Calculated properties

| crystal | space group | theory | remark | enthalpy of mixing ΔH_mix from the Cmmm end members Al4Co and Al4Ni [meV per atom] |
|---|---|---|---|---|
| Al-Co-Ni compound Al12CoNi2 | No. 12 | vdW-DF2 | doubtful: it includes the strain energy of another functional's geometry | 39.40 |